DFT results

detailed balance with unit sticking on optB88-vdW//rev-vdW-DF2 predicts that CH3CH2CH3 adsorbed on Al-terminated Al3Ta(110) (remark: the same calculation in rev-vdW-DF2 missed its lab check on binding energies) has a log10 of the desorption rate constant in s⁻¹ at 200 °C of 11.6, a log10 of the desorption rate constant in s⁻¹ at 300 °C of 12.1 and a log10 of the desorption rate constant in s⁻¹ at 400 °C of 12.4.

ωB97M-V/C-PCM//B3LYP-D4 gives the aqueous cleavage of the Si-N bond of Si(NH2)2-NH in the ring Si(NH2)2NH(SiH2NH) (a cluster model of silicon nitride) by HF with H3O⁺ (explicit solvation by 3 extra waters, 1 molar etchant in preassociated form, associative channel, distinct from the lowest channel identified) (remark: this method missed its lab check; ωB97M-V's Si-N barriers are far below those from measured etch rates) a Gibbs energy of activation at 25 °C taken as the largest increase from the reactants or any preceding minimum of 26.3 kJ/mol.

B2GP-PLYP-D3(BJ)//ωB97X-D3(BJ) gives the gas-phase dissociative ionization e⁻ + GaMe(OSiH3) → Ga(OSiH3) + CH3⁺ + 2 e⁻ (remark: not checked against measurements) a thermodynamic energy threshold E$_{thr}$ at 0 K of 10.53 eV.

HSE06 (relaxed in HSE06) gives interstitial H in amorphous In-Zn oxide (In:Zn = 2:1) (168-atom sample no. 6) (remark: a learned potential made the glass; the activation energy is too high, to judge by measurements; the highest saddle's energy is only estimated) an activation energy for long-range migration out of the deepest trap site, charge +1 of 1.11 eV.

r2SCAN gives polar orthorhombic (Pca21) ZrO2 with Ce on 6.25% of the cation sites (stress-free, one quasi-random Zr30Ce2O64 cell) a mean static dielectric constant at fixed strain of 27.2, a long-axis (a) static dielectric constant, strain-clamped of 22.8, a constant-strain static dielectric constant, b-axis component of 29.1 and an ε$_{c}$ at fixed strain (static, polar axis) of 29.7.

LAK + Landauer transport gives the asymmetric 43.1° grain boundary (3 -15 5)/(13 -9 3) (Σ37) in fluorite NiSi2 (remark: the same calculation in r2SCAN missed its lab check on pure metals' clean boundaries; a form of nearly equal energy has another resistance) a resistance-area product of 4.18 fΩ m², a 1 − T̄ for electrons incident from the (3 -15 5) grain (T̄ = mean transmission probability) of 68.2 %, a 1 − T̄ for electrons incident from the (13 -9 3) grain (T̄ = mean transmission probability) of 69.0 % and an areal Landauer conductance of 0.1640 ×10¹⁵ S/m².

PBEsol on HSE06 geometries gives an interstitial osmium atom ($\mathrm{Os_{i}}$) in c-Si (charge 0, spin 1, about Td symmetry, nucleus: Os with 10 Si at 2.45 to 2.72 Å, part of the defect and with the most spin) a net spin within the atom's Voronoi cell of 0.512 electrons.

r2SCAN-D4/SMD//B3LYP-D4 gives the aqueous cleavage of the Si-Si bond of SiH3-SiH3 (a cluster model of silicon) by HF with acetic acid (adduct-free direct pathway, 1 M etchant as a preformed complex, 3 added explicit waters) (remark: this method missed its lab check) a Gibbs energy of activation at 25 °C taken as the largest increase from the reactants or any preceding minimum of 105.3 kJ/mol and a per-bond log10 TST rate (rate in s⁻¹) for 1 M preassociated etchant at T = 25 °C of -5.7.